{"formula": "ZrO2", "case": "(100) film, about 9 Å thick, with Ti for the outermost Zr", "xc": "DFT (PBEsol)", "average nearest-neighbor distance [Å]": 1.970, "height difference Δz between the highest and lowest atoms [Å]": 7.123, "substituent–host nearest-neighbor distance in the film [Å]": 1.855}